[rev-vdW-DF2] Zr substituting for one Al atom at a depth of 2.3 Å in Al-terminated θ-CuAl2(001): height of Zr relative to the top atomic plane of the clean surface = -2.20 Å, Zr off-centering distance = 0.13 Å, shortest Zr–Cu distance = 2.70 Å, shortest Zr–Al distance = 2.86 Å, q_Bader(Zr) = 1.08 e, greatest distance moved by a host atom = 0.33 Å
[rev-vdW-DF2] Al-terminated RuAl(100) surface with one Al atom at 5.8 Å depth replaced by Zr: height of Zr relative to the top atomic plane of the clean surface = -5.75 Å, Zr off-centering distance = 0.04 Å, shortest Zr–Ru distance = 2.67 Å, shortest Zr–Al distance = 3.01 Å, q_Bader(Zr) = 1.44 e, greatest distance moved by a host atom = 0.12 Å
[rev-vdW-DF2] Zr in place of one Ni atom 2.1 Å below the Al/Ni-terminated NiAl(110) surface: height of Zr relative to the top atomic plane of the clean surface = -1.66 Å, Zr off-centering distance = 0.48 Å, shortest Zr–Ni distance = 2.53 Å, shortest Zr–Al distance = 2.70 Å, q_Bader(Zr) = 0.89 e, greatest distance moved by a host atom = 0.63 Å